Calculated properties

GeSi2N4 [P2_1/m, monoclinic], neutral Ge vacancy, supercell of 28 atoms
functional: DFT-PBEsol
remark: doubtful: the moment doesn't fit the electron count, so bands are partly filled on this k-mesh
net spin magnetisation per cell: 3.751 μB
largest local magnetic moment (spin contribution): 0.357 μB

CaCu5-type LaNi5
functional: DFT-PBE
N(E) within ~0.4 eV of EF: 1.114 states/eV per atom
spin polarization near the Fermi level: -18.85 %
largest local magnetic moment (spin contribution): 0.219 μB